{"formula": "low-cristobalite SiO2(101) (single-silanol coverage: 4.9 nm⁻²)", "case": "band of the O-H stretch of OH bonded to Si (one mode per cell) at the reacting site before the step O-SiH3* + H2O → O-SiH2(OH)* + H2 (earlier: SiH3(NiPr2) binds at O-H and loses NiPr2 as HNiPr2), 1.6 nm² cell", "xc": "rev-vdW-DF2", "mean internuclear distance r of the bonds taking part in the stretch [Å]": 0.974}
{"formula": "H–Si(100)(2×1) with one Si–H bond per dimer atom", "case": "band of the Si-H stretch of SiH bonded to three Si (3 modes per cell) at the reacting site before the step Si-H* + Si(nPr)Cl3 → Si-Si(nPr)Cl2* + HCl, 1.2 nm² cell", "xc": "rev-vdW-DF2", "mean internuclear distance r of the bonds taking part in the stretch [Å]": 1.505}